{"compound": "Cu3NiS4", "space_group": "I-42m", "method": "r²SCAN", "magnetic moment [μB/atom]": 0.20}
{"compound": "Ru3Ta", "space_group": "#62", "method": "r²SCAN", "mean Bader basin volume (Ta) [Å³]": 12.8, "mean Bader basin volume (Ru) [Å³]": 15.2}
{"compound": "Ba2CeS4", "space_group": "#55", "method": "r2SCAN+rVV10", "band centre from the valence band top (filled shells, S 3p) [eV]": -1.10}
{"compound": "Ag2AlO4Sc", "space_group": "#164", "method": "r²SCAN", "volume [Å³/atom]": 12.4}
{"compound": "Ba2Ge2Bi", "space_group": "Cmmm", "method": "r2SCAN+rVV10", "mean interband ε2 from 800 to 2500 nm": 18}
{"compound": "B2Mg2PtRh5", "space_group": "#127", "method": "r²SCAN", "width of hyperbolic range [eV]": 0.00, "mean interband ε2 from 800 to 2500 nm": 34}
{"compound": "AsLa6P2Te3", "space_group": "#12", "method": "r2SCAN+rVV10", "states at the Fermi level per eV per atom of its element (La 5d)": 0.66, "states at the Fermi level per eV per atom of its element (La 4f)": 0.090, "states at the Fermi level per eV per atom of its element (As 4s)": 0.002, "states at the Fermi level per eV per atom of its element (As 4p)": 0.067, "states at the Fermi level per eV per atom of its element (P 3p)": 0.052, "states at the Fermi level per eV per atom of its element (Te 5s)": 0.002}
{"compound": "InLa2Pd2", "space_group": "#71", "method": "r²SCAN", "mean Bader basin volume (La) [Å³]": 23.4, "mean Bader basin volume (Pd) [Å³]": 24.3, "mean Bader basin volume (In) [Å³]": 27.4}
{"compound": "CoNbPtV", "space_group": "#47", "method": "r²SCAN", "nearest neighbours (Nb–Co) [Å]": 2.70, "nearest neighbours (V–Pt) [Å]": 2.70}
{"compound": "Cs2KYbF6", "space_group": "Fm-3m", "method": "r²SCAN", "quadrupole coupling size (K) [MHz]": 0.181, "highest NQR line (K) [MHz]": 0.091, "field gradient Vzz (F) [×10²¹ V/m²]": 0.75, "field gradient's asymmetry (F)": 0.24}
{"compound": "CrH6K2Li", "space_group": "#164", "method": "r²SCAN", "electron effective mass [m_e]": 1.20}
{"compound": "Ba2HfTe5Zn", "space_group": "#36", "method": "r2SCAN+rVV10", "nearest neighbours (Zn–Te) [Å]": 2.57, "nearest neighbours (Hf–Te) [Å]": 2.84, "nearest neighbours (Ba–Te) [Å]": 3.38}